DFT results

| crystal | symmetry | case | method | γ_surf [J/m²] |
|---|---|---|---|---|
| Y2GaAs | Cmcm | (010) surface | r²SCAN+rVV10 | 1.0 |
| Ti4N | Cmmm | (010) surface | r²SCAN+rVV10 | 2.4 |